DFT results

Within HSE06 hybrid DFT, N on O's site next to N on O's site in rutile SnO2 [P42/mnm] (charge +2, spin 1, about C1 symmetry) is found to have a sum of N atomic spin populations of 1.64 electrons, a sum of O atomic spin populations of 0.23 electrons and a sum of Sn atomic spin populations of 0.13 electrons.
A substitutional Y impurity at the Zr site paired with a substitutional N impurity at the O site in baddeleyite (ZrO2) (q = -1, S = 1/2, 4-fold coordinated O site with a mean Zr–O distance of 2.21 Å, approximate C1 symmetry) was studied in PBEsol on HSE06 geometries (remark: this charge is never the stable one), where its sum of N atomic spin populations equals 0.72 electrons, its sum of O atomic spin populations equals 0.26 electrons, its sum of Y atomic spin populations equals 0.03 electrons and its sum of Zr atomic spin populations equals -0.01 electrons.